DFT results

r²SCAN+rVV10 run on H/Ge(110) surface, H-covered everywhere but the reaction site, reaction AsH2C(CH3)3(g) → AsHC(CH3)3* + H* (dissociative adsorption) at two bonded surface atoms (bare Ge and bare Ge), surface supercell of 1.36 nm² finished: As-Ge distance at the transition state (a bond that the reaction forms) = 2.48 Å, H-Ge distance at the transition state (a bond that the reaction forms) = 1.93 Å, As-H distance at the transition state (a bond that the reaction breaks) = 1.74 Å, lower bound on the transition state's imaginary frequency = 663 cm-1